a-InGaZnO4 cooled at a rate of 270 × 10¹² K/s, O atom (bonded to 3 Ga; 3.54 Å from the defect) at an O vacancy holding two H (charge +2; as one H on metal and a hydroxyl; the missing O was bonded to 2 Ga and 1 Zn; nearest metals Ga at 1.8 Å, Zn at 1.9 Å, Ga at 2.4 Å, In at 2.8 Å and Zn at 3.6 Å) by LAK on r2SCAN geometries (remark: such values missed their lab check; a learned potential made the glass; includes a lasting rearrangement of the glass) → NQCC C_Q for ¹⁷O 5.33 MHz
ordered Hf0.5Zr0.5O2 [Pc], Ga_Hf, net spin 0 μB at charge -1 and 1 μB at charge -2 by HISS + one-dimensional multiphonon theory with HSE06 coupling (remark: one charge is never the lowest (negative U); from an extrapolated curve; such values missed their lab check badly, and real capture can be far faster) → direct multiphonon-emission cross section for conduction-band electron capture at room temperature, q = -1 6.1e-21 cm²
zinc-blende BP [F-43m], Sb on B's site, neutral by r2SCAN meta-GGA (remark: rough, as its electronic state depends on the k-points) → shortest Sb–P interatomic distance 2.40 Å, Sb–P stretching force constant for the nearest P atom 14.0 eV/Å², Sb–P distance (2nd to 4th nearest P atoms) 2.40 Å, radial force constant kr between Sb and each of the 2nd to 4th closest neighbouring P atoms 11.7 eV/Å²
bond-breaking step that turns adsorbed SiH2CH3 into adsorbed SiHCH3 plus hydrogen adatom on Co/Si-terminated CoSi2(110) by optB88-vdW//rev-vdW-DF2 (remark: not checked against measurements) → reaction energy E_rxn, non-interacting separate adsorbates 0.12 eV
Ir(acac)3 adsorbed on bare Ir(111), coverage 0.63 per nm², intact by vdW-DF2 → minimum O-Ir distance between adsorbate O and surface Ir 2.10 Å
hydroxylated m-ZrO2(-111) with 4.5 bridging OH/nm², H2 adsorbed on a full inhibitor layer of bis(dimethylamino)dimethylsilane (bound by SiMe2(NMe2)2 + H* → SiC4H12N* + C2H7N; 2.3 per nm²), 1.33 nm² cell by ωB97M-V//r2SCAN+rVV10 (remark: r2SCAN+rVV10 missed its lab check on layers' densities and losses) → energy change on adsorption of the intact molecule (negative if bound) -0.20 eV
gas-phase reaction TeH(iPr) → Te + C3H8 by transition-state theory on PBE0-D3(BJ) (remark: not checked against measurements; the products need a change of spin) → common logarithm of the unimolecular rate coefficient in the high-pressure limit (s⁻¹), 200 °C -4.1, common logarithm of the unimolecular rate coefficient in the high-pressure limit (s⁻¹), 300 °C -1.1, common logarithm of the unimolecular rate coefficient in the high-pressure limit (s⁻¹), 400 °C 1.0
ScCu2Si2 (scandium copper silicide) [I4/mmm], averaged over orientations, single crystal with fully diffuse surfaces by r2SCAN + a Boltzmann size-effect model (remark: not checked against measurements; its bulk resistivity comes from a calculation that missed its lab check) → thin-film resistivity at 295 K and 5 nm thickness 25.9 micro-ohm cm, thin-film resistivity at 295 K and 10 nm thickness 18.3 micro-ohm cm, thin-film resistivity at 295 K and 20 nm thickness 14.0 micro-ohm cm, thin-film resistivity at 295 K and 50 nm thickness 11.3 micro-ohm cm
ZrCp2Cl2 adsorbed on bare Cu(111), coverage 1.14 per nm², intact by rev-vdW-DF2 (remark: the same calculation in r2SCAN+rVV10 missed its lab check) → adsorption energy, negative when adsorption is favourable -0.74 eV
gas-phase dissociation Mo(tBu)Cl5⁻ (rearranged) → Mo(tBu)Cl4 + Cl⁻ by ωB97M-V//ωB97X-D3(BJ) (remark: not checked against measurements; far from the other functionals; spin-contaminated; lacks the spin-orbit correction) → energy of dissociation at 0 K 2.21 eV
gas-phase reaction [W(NMe2)5]2 → 2 W(NMe2)5 by PBE0-D3(BJ) (remark: not checked against measurements; a ground state's spin is unsure; the dimer is a loose pair) → heat of dissociation at 298 K 34.4 kJ/mol, reaction entropy at 298 K and 1 bar 202 J/(mol K)
single O2 molecule in an interstitial position in amorphous 3:1 In-Ga oxide, at a site beside a void where it rests at charge 0 as a triplet O2 molecule, with O bonded to no metal, and O bonded to no metal, Fermi level at the conduction band minimum, against O2 gas by HSE06 hybrid DFT (remark: a learned potential made the glass; not checked against measurements, and a related check on crystals missed; without dispersion; one site in one model) → E^f (q = 0) 1.25 eV, E^f (q = -1) 0.63 eV, E^f (q = -2) 0.54 eV
O-site N dopant in amorphous InGaZnO (In/Ga/Zn = 1/1/4), at an O site originally bonded to Zn at 1.99 Å, Zn at 2.03 Å, Zn at 2.04 Å, Zn at 2.09 Å by r2SCAN meta-GGA (remark: a learned potential made the glass; not checked against measurements, and a related check on crystals missed; a single hole may be bound too weakly; one site in one model) → correlation energy U including structural relaxation 0.30 eV
reaction H2O + GeCl(OH)2(OGeH3) → GeH3(OH) + GeCl(OH)3 in aqueous solution, undissociated molecules at 1 mol/L in pure water, no explicit solvent by ωB97M-V/C-PCM//B3LYP-D4 (remark: checked against only a few measurements) → G(products) − G(reactants) at 25 °C 0.4 kJ/mol
C54-titanium disilicide, interstitial H (H_i) diffusion, path: the lowest for long-range travel along one line by r2SCAN meta-GGA (remark: a rival form or path lies close; not checked against measurements) → lowest principal value of the elastic dipole difference, saddle point minus orientation-averaged ground state (positive = expansive) -1.1 eV, second-largest eigenvalue of the migration dipole tensor P_sad − ⟨Pgs⟩, ground state averaged over its orientations, positive sign for dilation -0.8 eV, largest principal value of the saddle-point elastic dipole tensor relative to the orientationally averaged ground-state dipole tensor (positive for lattice expansion) 4.1 eV
V_O in a-Ga-Zn-O (Ga:Zn = 1:1), mean over samples by HSE06 + transition-state theory with r2SCAN prefactors (remark: a learned potential made the glass; not checked against measurements) → log₁₀(D / cm² s⁻¹) in charge state +2 at 100 °C -25.0, log₁₀(D / cm² s⁻¹) in charge state +2 at 200 °C -19.9, log₁₀(D / cm² s⁻¹) in charge state +2 at 300 °C -16.6, log₁₀(D / cm² s⁻¹) in charge state +2 at 400 °C -14.4
monoclinic HfO2 [P21/c], vacancy on O's site, fourfold O site, charge +2, no free-carrier scattering, 1e20 defects/cm³, averaged over directions by HSE06 (partly with r2SCAN force constants) + T-matrix and Boltzmann transport (remark: the same calculation in r2SCAN missed its lab check on dopants that give free carriers; the defect's scattering is probably a little low; the host's anharmonic force constants fit less well than usual; a lower structure may have been missed; this charge state may not be the stable one) → κ_lat at room temperature with boundary scattering (L = 20 nm) 4.49 W/(m·K), κ_lat at room temperature with boundary scattering (L = 100 nm) 6.53 W/(m·K), κ_lat at room temperature with boundary scattering (L = 1000 nm) 8.92 W/(m·K)
intermetallic Li2CdSn [Fm-3m], r2SCAN structure by LAK + Boltzmann transport with a constant relaxation time (remark: the same calculation in r2SCAN missed its lab check on Hall coefficients for a constant mean free path; the lattice has imaginary phonons at 295 K in one or more functionals; the mean Hall coefficient's sign depends on the scattering that is assumed) → ordinary Hall effect (OHE) coefficient at 295 K (weak field, negative for electrons) -0.870 ×10⁻¹⁰ m³/C
amorphous Ga-Zn oxide (Ga:Zn = 2:1), O atom (bonded to 1 Ga and 2 Zn; 3.77 Å from the defect) at interstitial H (charge +1; as a hydroxyl; nearest metals Ga at 2.4 Å, Ga at 2.5 Å, Zn at 2.8 Å, Zn at 2.9 Å and Zn at 3.3 Å) by HSE06 on r2SCAN geometries (remark: such values missed their lab check; a learned potential made the glass; includes a lasting rearrangement of the glass) → NQCC C_Q for ¹⁷O 4.13 MHz
β-Si3N4(0001) with 6.0 OH and 6.0 NH per nm², reaction O-H* + HfCp2Me2 → O-Hf(C5H5)Me2* + CpH (HfCp2Me2 = bis(cyclopentadienyl)dimethylhafnium), 1.50 nm² cell by r2SCAN+rVV10 (remark: the slab has a lower form) → H–C separation at the saddle point for the bond that forms 1.26 Å, Hf–O separation at the saddle point for the bond that forms 2.61 Å, O–H separation at the saddle point for the bond that breaks 1.47 Å, lower bound on the imaginary frequency of the transition state 527 cm^-1
the reaction cyclo[CH2CH2CH2CH2CHCH]* → cyclo[CH2CH2CH2CHCHCH]* + H* on Mo(321) by harmonic transition-state theory on rev-vdW-DF2 (remark: this method missed its lab check on barriers) → log10 of the forward rate constant in s⁻¹ at 200 °C 10.8, log10 of the forward rate constant in s⁻¹ at 300 °C 11.2, log10 of the forward rate constant in s⁻¹ at 400 °C 11.6, log10 of the reverse rate coefficient in s⁻¹ per surface site at 300 °C, for unit coverages of the reacting species 3.7, base-10 logarithm of the reactive sticking coefficient at 300 °C 0.0
the gas-phase reaction AlMe2(OiPr) + NH3 → AlMe2(NH2) + iPrOH by ωB97M(2)//PBE0-D3(BJ) (remark: not checked against measurements) → ΔH_rxn at 298 K 43.9 kJ/mol
gas-phase dissociative electron attachment e⁻ + BCl2(OtBu) → BCl2⁻ + OtBu by r2SCAN-D4//ωB97X-D3(BJ) (remark: not checked against measurements) → reaction threshold energy from thermochemistry at 0 K 4.37 eV
amorphous SiO2 with 4.1 OH/nm², reaction O-[C8H11O2Si]* + Ru(EtCp)2 → O-Ru(EtCp)* + [C8H11O2Si]EtCp (Ru(EtCp)2 = bis(ethylcyclopentadienyl)ruthenium) at a full inhibitor layer of trimethoxy(phenyl)silane (bound by SiPh(OMe)3 + H* → SiC8H11O2* + CH4O; 2.1 per nm²), less one molecule per cell,, 1.45 nm² cell by ωB97M-V//r2SCAN+rVV10 (remark: not checked against measurements; a higher saddle may lie on the way; from a constrained structure, not a true saddle; one patch of a glass that a learned potential made; the reference layer relaxed to a lower form; the slab has a lower form) → transition-state level, with the zero of energy at the separated reactants 3.91 eV, activation barrier from the adsorbed state 5.00 eV